Computed values

Calculations on the reaction [CH3S]* + Mo(CO)6 → [CH3S]Mo(CO)5* + CO at a full inhibitor layer of methanethiol (bound by MeSH → CH3S* + ½ H2; 8.1 per nm²), less one molecule per cell, on clean tungsten (110) surface (surface cell area 1.48 nm², p = 10 Pa) with transition-state theory on r2SCAN+rVV10 (remark: not checked against measurements; a higher saddle may lie on the way; an unconfirmed saddle; the reference layer relaxed to a lower form; with estimated vibrations) yield a log10 of the prefactor of the reaction from the adsorbed state in s⁻¹ (250 °C) of 10.0. Calculations on the ligand transfer F* + BCl3 → Cl* + BFCl2, which hands Cl to a top Al atom (originally bonded to 3 O and 3 F; already with 1 Cl in place of as many F) on F-terminated α-Al$_2$O$_3$(0001) (15.3 F/nm²) (simulation cell with a 1.37 nm² cross-section parallel to the surface) with rev-vdW-DF2//r2SCAN+rVV10 (remark: not checked against measurements; a surface atom is also pulled from its site) yield a reaction energy (from the separated reactants to the adsorbed products, before desorption) of 1.65 eV. With scalar-relativistic PBE0, we obtain for the isolated neutral Se–Mo diatomic system (lowest state identified, atoms colliding head-on, vs. initial relative kinetic energy) (remark: not checked against measurements) a distance of closest approach (at 1000 eV) of 0.626 Å and a distance of closest approach (at 3000 eV) of 0.4514 Å. With r2SCAN-D4//ωB97X-D3(BJ), we obtain for the gas-phase dissociative ionization e⁻ + SiF(NMe2) → SiF⁺ + NMe2 + 2 e⁻ (remark: not checked against measurements) a thermochemical threshold energy at 0 K of 11.54 eV. Calculations on an adatom of Ni on free-standing monolayer 1T-SnSe2 with HSE06 (remark: such sites, shapes and spins missed their lab check) yield a net spin moment (charge +2) of 2 μB, a distance from the Ni atom to its nearest neighbour, Se (charge +2) of 2.31 Å, a height of the Ni atom above the sheet's outer atomic plane (charge +2) of 0.83 Å, a Bader charge of the Ni atom (charge +2) of 0.70 e, a net spin moment (charge +1) of 1 μB and a distance from the Ni atom to its nearest neighbour, Se (charge +1) of 2.33 Å. With r2SCAN+rVV10 with PBEsol's Born charges and ε∞, we obtain for anatase TiO2 ((001) film at 0% biaxial strain, space group I41/amd, the ideal anatase cell's axes a ≤ b, single domain at 0 K and fixed strain) (remark: this method missed its lab check) a permittivity between fields of ±1 MV/cm (normal to the film) of 27.8, a polarization induced by 1 MV/cm (normal to the film) of 2.37 μC/cm² and an energy density stored at 1 MV/cm (normal to the film) of 1.19 J/cm³. With ωB97M-V//ωB97X-D3(BJ), we obtain for the CFBrI⁻ + H dissociation channel of gas-phase CHFBrI⁻ (a loose complex of fragments) (remark: not checked against measurements) a dissociation energy at 0 K of 2.96 eV. With RPBE ΔSCF on r2SCAN+rVV10 geometries, we obtain for a surface O atom (bonded to 3 Ru, and to Al of the adsorbate; 0.1 Å above the adsorbate-free surface's top heavy atom) beside intact adsorbed AlH3(NMe3) on Ru(0001) surface with a 1/4 ML p(2×2) oxygen adlayer in hcp hollow sites (adsorbed at a surface density of 0.99 × 10¹⁴ per cm²) (remark: its lab check passed, but had no case like this; at best metastable, as a reacted form is lower) a core-level O 1s binding energy (from the Fermi level, calibrated to one measured line) of 530.43 eV. Calculations on the reaction MoF2* → MoF* + F* on Mo(110) with harmonic transition-state theory on rev-vdW-DF2 (remark: this method missed its lab check on barriers) yield a log10 of the forward rate constant in s⁻¹ (200 °C) of 4.0, a log10 of the forward rate constant in s⁻¹ (300 °C) of 5.7, a log10 of the forward rate constant in s⁻¹ (400 °C) of 6.9 and a log10 of the backward rate constant in s⁻¹ (300 °C, per site at unit coverages) of 7.3. Calculations on an O atom (neighbours Ga at 1.92 Å (which has 4 O), Zn at 2.02 Å (4 O), Zn at 2.02 Å (4 O), Zn at 2.11 Å (4 O); 2.99 Å from the defect) at interstitial H (charge -1; as H on metal; nearest metals Zn at 1.6 Å, Zn at 1.7 Å, Ga at 2.3 Å, Zn at 2.9 Å and Zn at 3.0 Å) in amorphous In-Ga-Zn oxide (In:Ga:Zn = 1:3:6) with LAK on r2SCAN geometries (remark: such values missed their lab check; a learned potential made the glass; usually not the lowest form at this charge) yield a quadrupole coupling C_Q of ¹⁷O of 2.84 MHz and a field-gradient asymmetry η of 0.86. Calculations on the gas-phase dissociative electron attachment e⁻ + AlMe2(NMe2) → AlMe(NMe2)⁻ + CH3 with ωB97M-V//ωB97X-D3(BJ) (remark: not checked against measurements) yield a thermochemical threshold energy at 0 K of 2.62 eV. With rev-vdW-DF2//r2SCAN+rVV10, we obtain for the reaction [CHO2]* + Ru(tmm)(CO)3 → [CHO2]Ru(tmm)(CO)2* + CO (Ru(tmm)(CO)3 = tricarbonyl(trimethylenemethane)ruthenium) at a full inhibitor layer of HCOOH (bound by HCOOH + OH* → CHO2* + H2O; 4.1 per nm²) on amorphous SiO$_2$ with 4.1×10¹⁴ OH/cm² (cell footprint 1.45 nm²) (remark: not checked against measurements; an unconfirmed saddle; one patch of a glass that a learned potential made; the slab has a lower form) a transition-state energy (relative to the separated reactants) of 1.48 eV and an activation barrier (from the adsorbed state) of 1.94 eV. Calculations on an O atom (bonded to 1 Ga and 2 Zn; 1.72 Å from the defect) at interstitial H (charge -1; as a hydroxyl; nearest metals Ga at 2.6 Å, Zn at 2.6 Å, Ga at 2.7 Å, Zn at 2.7 Å and In at 3.0 Å) in a-InGaZnO$_4$ cooled at a rate of 270 × 10¹² K/s with HSE06 on r2SCAN geometries (remark: such values missed their lab check; a learned potential made the glass; it may ionize in a larger cell; metals trap two of the electrons, and in HSE06 such forms are almost never as stable as charge +1; includes a lasting rearrangement of the glass) yield a quadrupole coupling C_Q of ¹⁷O of 4.86 MHz. Calculations on HfCl4 adsorbed on a full inhibitor layer of pyrrole (bound by pyrrole → C4H4N* + ½ H2; 4.0 per nm²) on clean copper (111) surface (cell footprint 1.48 nm²) with transition-state theory on rev-vdW-DF2//r2SCAN+rVV10 (remark: not checked against measurements; the inhibitors move aside, over an unknown barrier; with estimated vibrations) yield a Arrhenius activation energy of molecular desorption (250 °C) of 0.84 eV, a log10 of the rate constant of molecular desorption in s⁻¹ (150 °C) of 6.8, a log10 of the rate constant of molecular desorption in s⁻¹ (250 °C) of 8.7 and a log10 of the rate constant of molecular desorption in s⁻¹ (350 °C) of 10.0. With r2SCAN+rVV10, we obtain for an inhibitor layer of HCOOH (bound by HCOOH + OH* → CHO2* + H2O) on amorphous HfO$_2$ with 6.7×10¹⁴ OH/cm² (lateral cell area 1.19 nm², 0.8 molecules per square nanometre) (remark: one patch of a glass that a learned potential made) a highest occupied level of the slab (relative to vacuum) of -5.60 eV and a lowest unoccupied level of the slab (relative to vacuum) of -1.33 eV. Calculations on a vacant O site with 2 N occupying 2 adjacent O sites, near the amorphous Al$_2$O$_3$/amorphous InGaZnO$_4$ interface (at a depth of 5.1 Å in amorphous Al$_2$O$_3$ from interface 1) with HSE06 (remark: one site in one model) yield a net spin moment (charge state +4) of 2 μB and a largest Hirshfeld spin of one atom, on N (charge state +4) of 1.09 μB. With r2SCAN with semicore states, we obtain for an In atom (bonded to 6 O at 2.09 to 2.40 Å) in amorphous In-Zn oxide (In:Zn = 1:3) (defect-free, quenched sample 1) (remark: such values missed their lab check, which had only other elements; a learned potential made the glass) a quadrupole coupling C_Q of ¹¹⁵In of 302 MHz. Calculations on a Zn atom (bonded to 4 O at 1.86 to 2.32 Å) in amorphous indium gallium zinc oxide with an atomic ratio of In:Ga:Zn = 5:1:3 (defect-free quenched configuration #1) with HSE06 on r2SCAN geometries (remark: such values missed their lab check; a learned potential made the glass; the sign means little, as η is near 1) yield a quadrupole coupling C_Q of ⁶⁷Zn of -43.8 MHz. With rev-vdW-DF2, we obtain for CpH adsorbed on Si-terminated NiSi2(111) (remark: this method missed its lab check) an adsorption energy (negative if bound) of -1.46 eV and a formation energy (against CH4(g) and H2(g)) of 4.54 eV. Calculations on the gas-phase dissociative ionization e⁻ + SiMe3(OAc) → SiMe3 + OAc⁺ (rearranged) + 2 e⁻ with ωB97M-V//ωB97X-D3(BJ) (remark: not checked against measurements) yield a thermochemical threshold energy at 0 K of 13.02 eV. Calculations on the gas-phase dissociative electron attachment e⁻ + TaCl3 → TaCl2 + Cl⁻ with ωB97M-V//ωB97X-D3(BJ) (remark: not checked against measurements; a ground state's spin is unsure; spin-contaminated) yield a thermochemical threshold energy at 0 K of 1.38 eV. With r2SCAN+rVV10 with PBEsol's Born charges and ε∞, we obtain for RbTaO$_3$ crystallized in a perovskite lattice (stress-free, space group Amm2, pseudocubic axes a ≤ b ≤ c, single domain at 0 K and fixed strain) (remark: this method missed its lab check; a very soft mode makes the permittivity uncertain along one axis; functionals disagree over twofold along one direction; functionals disagree on whether it's polar; the cell is polar, so this may be a frozen ferroelectric's response; one mode may be slightly unstable; the soft mode is very sensitive to the pseudopotentials) a static permittivity along a of 5980, a static permittivity along b of 88.9 and a static permittivity along c of 66.5. With r2SCAN+rVV10 with PBEsol's Born charges and ε∞, we obtain for rutile-structured TiO$_2$ with 1 lanthanum substituted for titanium and 1 interstitially incorporated hydrogen per 16 formula units (lowest-energy configuration found, relaxed to zero stress, space group P1, ideal rutile axes with a ≤ b, single domain at 0 K and constant strain) (remark: this method missed its lab check; the rutile cell is partly reconstructed; the rutile cell can't hold a distortion that may lower it; the cell is polar, so this may be a frozen ferroelectric's response; undoped rutile TiO2 comes out much too soft) a mean static permittivity of 171, a static permittivity along a of 129, a static permittivity along b of 163 and a static permittivity along c of 223. With rev-vdW-DF2 on r2SCAN+rVV10 geometries, we obtain for the reaction Si-F + NH3 → Si-NH2 + HF of one molecule with one Si-F bond in amorphous silicon oxyfluoride (SiOF) whose F atomic fraction is 7% (represented by Si$_{36}$F$_8$O$_{68}$) (one bond (1.58 Å) selected as representative, nearest neighbors of the attacked Si: F 1.58 Å, O 1.60 Å, O 1.62 Å, O 1.62 Å, leaving F bonded to 1 Si) (remark: the same calculation in r2SCAN+rVV10 missed its lab check on reaction energies; the glass is a bond-switching model) a reaction energy (from the free gas and the empty glass, with the by-product removed to the gas, negative if favourable) of 0.73 eV.